Simulation summary

Q: What does GGA-PBE give for the (11-20) surface of CrMoCN (P-6m2) (5.5 Å film) (remark: doubtful: it includes the strain energy of another functional's geometry)?
A: The E_surf is 2.94 J/m^2.

Task: estimate the r²SCAN result for the δ′-niobium(III) nitride (101̄0) surface (d_slab = 10.2 Å).
Answer: E_surf 2.44 J/m^2

Task: estimate the GGA-PBE result for the (111) surface of Au (Fm-3m) (9.6 Å film).
Answer: E_surf 0.74 J/m^2
Measurements on Au (fcc, Fm-3m) find a mean surface energy of 1.4 J/m².

Q: What does GGA-PBEsol give for the ε-iron monosilicide (001) surface (d_slab = 8.8 Å) (remark: doubtful)?
A: The E_surf is 2.73 J/m^2.

Q: What does r²SCAN give for the (11-20) surface of HgZnS2 (R3m) (4.0 Å film)?
A: The E_surf is 0.26 J/m^2.

Q: What does SevenNet-0 (machine-learned potential) give for the strontium iron arsenide (100) surface (#139) (d_slab = 6.0 Å)?
A: The E_surf is 1.14 J/m^2.

Task: estimate the GGA-PBE result for the B1 yttrium(III) nitride (001) surface (d_slab = 4.9 Å).
Answer: E_surf 0.95 J/m^2

Q: What does GGA-PBEsol give for the AlInSe₃ (112̄0) surface (#161) (d_slab = 6.6 Å)?
A: The E_surf is 0.41 J/m^2.

Task: estimate the GGA-PBE result for the niobium diarsenide (100) surface (#12) (d_slab = 4.1 Å).
Answer: E_surf 1.01 J/m^2

Q: What does GGA-PBEsol give for the CoFeCeGe₂ (100) surface (#119) (d_slab = 8.0 Å) (remark: doubtful)?
A: The E_surf is 1.85 J/m^2.

Task: estimate the DFT-LDA result for the nickel monoboride (001) surface (#63) (d_slab = 4.5 Å) (remark: doubtful: it includes the strain energy of another functional's geometry).
Answer: E_surf 3.02 J/m^2

Q: What does r²SCAN give for the (110) facet of coloradoite (mercury(II) telluride) (d_slab = 11.8 Å) (remark: doubtful: it includes the strain energy of another functional's geometry)?
A: The E_surf is 0.16 J/m^2.

Q: What does r2SCAN+SOC give for the (010) surface of NbWCN (Cm) (8.7 Å film) (remark: doubtful: it includes the strain energy of another functional's geometry)?
A: The E_surf is 3.55 J/m^2.

Q: What does SevenNet-l3i5 (machine-learned potential) give for the NiFeB₂ (010) surface (#31) (d_slab = 10.1 Å)?
A: The E_surf is 1.94 J/m^2.

Q: What does EAM (force field) give for the (100) surface of Ta2WMo2 (C2/m) (6.5 Å film)?
A: The E_surf is 2.38 J/m^2.

Q: What does r²SCAN give for the GaInNAs (112̄0) surface (#160) (d_slab = 7.6 Å)?
A: The E_surf is 0.68 J/m^2.

Q: What does SevenNet-0 (machine-learned potential) give for the Al₂YSi₂ (112̄0) surface (#164) (d_slab = 10.4 Å)?
A: The E_surf is 0.90 J/m^2.

Q: What does GGA-PBE give for the (11-20) surface of IrAl3 (P63/mmc) (4.3 Å film)?
A: The E_surf is 1.34 J/m^2.

Task: estimate the MACE-MPA-0 (machine-learned potential) result for the (110) surface of zinc-blende FeN (F-43m) (16.2 Å film).
Answer: E_surf 0.78 J/m^2

Task: estimate the vdW-DF-cx result for the hcp copper (0001) surface (d_slab = 12.6 Å) (remark: doubtful: it includes the strain energy of another functional's geometry).
Answer: E_surf 1.72 J/m^2
When Cu (Fm-3m) is measured, the mean surface energy is 1.7 J/m² (solid-vapor).

Task: estimate the PET-MAD-S 1.6 (machine-learned potential) result for the NbScC₂ (112̄0) surface (#166) (d_slab = 6.4 Å).
Answer: E_surf 2.94 J/m^2

Q: What does GGA-PBEsol give for the ZnHg₂Te₃ (010) surface (#44) (d_slab = 20.6 Å) (remark: doubtful: it includes the strain energy of another functional's geometry)?
A: The E_surf is 0.19 J/m^2.

Task: estimate the GGA-PBEsol result for the Al₄ZnCu (100) surface (#97) (d_slab = 6.1 Å).
Answer: E_surf 1.13 J/m^2

Task: estimate the GGA-PBEsol result for the Al₂GaIn₂As₅ (112̄0) surface (#160) (d_slab = 8.3 Å).
Answer: E_surf 0.61 J/m^2

Task: estimate the PW91 result for the (001) surface of galena (PbS) (Fm-3m) (11.8 Å film) (remark: doubtful: it includes the strain energy of another functional's geometry).
Answer: E_surf 0.14 J/m^2

Q: What does BKS (force field) give for the (100) facet of stishovite (silicon(IV) oxide) (#136) (d_slab = 4.2 Å)?
A: The E_surf is 2.90 J/m^2.
When SiO2 (phase not stated) is measured, the mean surface energy is 0.2577 J/m² (powder, filler surface in air, sum of dispersion and polar components, gravimetric wetting measurement).

Q: What does SevenNet-l3i5+D3(BJ) (machine-learned potential) give for the SnGeO₄ (100) surface (#113) (d_slab = 9.3 Å)?
A: The E_surf is 1.21 J/m^2.

Q: What does SevenNet-l3i5 (machine-learned potential) give for the MnP-type nickel monosilicide (100) surface (d_slab = 10.3 Å)?
A: The E_surf is 1.91 J/m^2.

Task: estimate the MS2 result for the Ga₃P₂As (112̄0) surface (#156) (d_slab = 7.7 Å) (remark: doubtful: it includes the strain energy of another functional's geometry).
Answer: E_surf 0.78 J/m^2

Q: What does GGA-PBEsol give for the Hf₂N₂Se (101̄1) surface (#164) (d_slab = 5.6 Å)?
A: The E_surf is 2.11 J/m^2.

Q: What does GGA-PBE give for the MgCd₂SeTe₂ (112̄0) surface (#156) (d_slab = 9.1 Å)?
A: The E_surf is 0.23 J/m^2.

Q: What does PET-OMAD-S (machine-learned potential) give for the (11-20) surface of BiSb3 (R3m) (4.4 Å film)?
A: The E_surf is 0.29 J/m^2.